When an In atom (bonded to 6 O at 2.09 to 2.63 Å) in low-density amorphous InGaZnO4 (5.24 g/cm³) (defect-free, quenched sample 4) is calculated with r2SCAN with semicore states (remark: such values missed their lab check, which had only other elements; a learned potential made the glass), the quadrupole coupling C_Q of ¹¹⁵In is -130 MHz.
When an In atom (bonded to 6 O; 3.43 Å from the defect) at an O vacancy holding two H (charge +2; as one H on metal and a hydroxyl; the missing O was bonded to 3 In; nearest metals In at 1.8 Å, In at 2.2 Å, In at 2.3 Å, In at 3.7 Å and In at 3.7 Å) in amorphous In-Ga oxide (In:Ga = 3:1) is calculated with LAK on r2SCAN geometries (remark: such values missed their lab check, which had only other elements; a learned potential made the glass), the quadrupole coupling C_Q of ¹¹⁵In is 174 MHz.
We ran HSE06 on r2SCAN geometries on an In atom (bonded to 5 O and 1 H; to 6 O without the defect; 2.29 Å from the defect) at an O vacancy holding one H (charge +1; as H on metal; the missing O was bonded to 3 In and 1 Zn; nearest metals In at 1.9 Å, In at 2.2 Å, In at 2.3 Å, Ga at 3.5 Å and Zn at 3.5 Å) in amorphous In-Ga-Zn oxide (In:Ga:Zn = 2:1:1) (remark: such values missed their lab check, which had only other elements; a learned potential made the glass; includes a lasting rearrangement of the glass) and found that its quadrupole coupling C_Q of ¹¹⁵In is 294 MHz.
When an In atom (bonded to 6 O; 3.89 Å from the defect) at an O vacancy (charge 0; the missing O was bonded to 3 In; nearest metals In at 1.7 Å, In at 2.0 Å, In at 2.6 Å, In at 3.8 Å and In at 3.8 Å) in amorphous In2O3 is calculated with DFT (r2SCAN) (remark: such values missed their lab check, which had only other elements; a learned potential made the glass; it may ionize in a larger cell), the quadrupole coupling C_Q of ¹¹⁵In is -153 MHz and the field-gradient asymmetry η is 0.71.